Calculated properties

## Sc3Al2N5 (space group Immm), +3% shear strain between [100] and [001]
LDA results
hole effective mass (harmonic mean over directions): 0.407 m₀
strain energy per atom: 3.600 meV per atom
shearing stress (τ): 3.900 GPa

## ScZnAlO4 (space group R3m), -2.4% biaxial strain in the (0001) plane
r2SCAN results
remark: doubtful
hole effective mass (harmonic mean over directions): 1.836 m₀

## InB2AlN4 (space group P3m1)
PBE results
hole effective mass (harmonic mean over directions): 0.614 m₀
VRH shear modulus G: 57.14 GPa
E_VRH: 157.0 GPa
C11: 248.3 GPa
C12: 205.8 GPa

## GeSe2 (space group I-42d)
PBE results
hole effective mass (harmonic mean over directions): 0.485 m₀
VRH shear modulus G: 10.22 GPa
E_VRH: 24.99 GPa
C11: 28.33 GPa
C12: -0.34 GPa
lab value: GeSe2 (amorphous): shear modulus = 11 GPa, Young's modulus = 27.5 GPa

## rubidium silver bismuth chloride (space group Fm-3m)
PBEsol results
hole effective mass (harmonic mean over directions): 0.376 m₀

## MoWS4 (space group C2/m), (100) plane strained biaxially by +1%
PBE+D3(BJ) results
hole effective mass (harmonic mean over directions): 0.643 m₀
strain energy per atom: 2.905 meV per atom
average in-plane stress (tensile positive): 2.816 GPa

## GeSi2N4 (space group Pm), (100) plane strained biaxially by -3.6%
LDA results
remark: doubtful
hole effective mass (harmonic mean over directions): 3.175 m₀
strain energy per atom: 40.03 meV per atom

## ZrPbSi2O8 (space group Imm2), under 5 GPa
revPBE results
hole effective mass (harmonic mean over directions): 1.728 m₀

## BaSrZrSnO6 (space group Pmmm)
rVV10+U results
remark: doubtful
hole effective mass (harmonic mean over directions): 1.202 m₀

## SrAl2HfO6 (space group R32)
r2SCAN results
remark: doubtful
hole effective mass (harmonic mean over directions): 1.930 m₀

## Li2FeO3 (space group Cmc21)
vdW-DF2 results
remark: doubtful
hole effective mass (harmonic mean over directions): 3.730 m₀

## In4Se3S (space group R3m), at 4 GPa
PBE+D3(BJ) results
hole effective mass (harmonic mean over directions): 0.200 m₀

## SnGe2O6 (space group C222), on the lattice of SnSi2O6
LDA results
remark: doubtful
hole effective mass (harmonic mean over directions): 3.354 m₀

## BN (space group F-43m), at 6 GPa
MS2 results
hole effective mass (harmonic mean over directions): 0.521 m₀

## Y2HfTiO7 (space group Cm), (010) plane strained biaxially by -1%
LDA+U results
hole effective mass (harmonic mean over directions): 1.481 m₀

## cubic SrHfO3 (space group Pm-3m)
LDA results
remark: doubtful
hole effective mass (harmonic mean over directions): 1.276 m₀